{"compound": "AlIr5Zr2B2", "space_group": "P4/mbm, tetragonal", "method": "r²SCAN", "d_NN(Ir–B) [Å]": 2.24, "d_NN(Zr–B) [Å]": 2.62, "d_NN(Ir–Al) [Å]": 2.64}